DFT results

r2SCAN gives Ti7C2N5 in C2/m, no. 12 (pressurized to 4 GPa) a DOS within ~0.4 eV of E_F of 0.362 states/eV per atom. MACE-MPA-0 (machine-learned potential) gives BaRu2Sb2 in I4/mmm, no. 139 an average volume per atom of 24.0 A^3/atom. HSE06 gives Ag2CuSbSe4 in Pmm2, no. 25 a DOS within ~0.4 eV of E_F of 0.397 states/eV per atom. AM05 gives LaMn2GeSi in I4mm (+1.5% biaxial strain in the (001) plane) a net magnetic moment μ of 0.71 μB per atom. HSEsol predicts that LiLa2FeO6 in R-3, no. 148 (under biaxial strain of -1% in the (11-20) plane) (remark: not the ground state) has a calculated bandgap energy of 2.50 eV. PBEsol gives Pt2NiAl3 in P-4m2, no. 115 an average volume per atom of 16.4 A^3/atom. r2SCAN gives Sn3Ge in I-42d, no. 122 a heat of formation of 0.20 eV/atom. MACE-MPA-0 (machine-learned potential) gives Cd3Al2Se6 in R3, no. 146 an average volume per atom of 28.8 A^3/atom. PET-OMAD-S (machine-learned potential) predicts that TaIrCu4 in F-43m has a softest optical mode frequency at q = 0 (negative if unstable) of 100.0 1/cm. PET-OMat-S (machine-learned potential) gives B3AlN4 in Amm2, no. 38 a bulk modulus K of 296 GPa. HSE06 gives MgTiO3 in R32 (R32 order with 75% unlike pairs) a calculated bandgap energy of 4.46 eV. Measurements on MgTiO3 (geikielite, R-3) find a band gap of 3.7 eV. r2SCAN gives BaPbMnO4 in I4mm, no. 107 (remark: doubtful: the result may have an error that comes from the set-up or the analysis) a max. atomic spin moment m_s of 2.539 μB.